Q: What does transition-state theory on rev-vdW-DF2//r2SCAN+rVV10 (no better than guessing on published processes) give for the initial uptake of HfI4 with no inhibitor on bare TiN(100) versus amorphous SiO2 with 4.1 OH per nm² (precursor partial pressure 10 Pa) (remark: this method missed its lab check on sticking probabilities; first steps on ideal surfaces, not a film's selectivity; one patch of a glass that a learned potential made; the reference surface relaxed to a lower form; the slab has a lower form; this approach missed its lab check on selectivity; uptake on TiN(100) may be too high)?
A: The log10 of the uptake rate on TiN(100) over that on SiO2 (150 °C) is 0.0, the log10 of the uptake rate on TiN(100) over that on SiO2 (250 °C) is 0.0 and the log10 of the uptake rate on TiN(100) over that on SiO2 (350 °C) is 0.2.